At the DFT (r2SCAN) level, La₈Se₇ in Fm3̄m shows a mass density of 6.13 g/cm^3, a ΔE vs. competing phases of 31 meV atom⁻¹, a cohesive energy per atom of 5.35 eV/atom and a N(EF) of 0.73 per eV per atom.

At the DFT (LDA) level, Fe3Al2Ge3 in P-4n2 shows a mass density of 7.24 g/cm^3.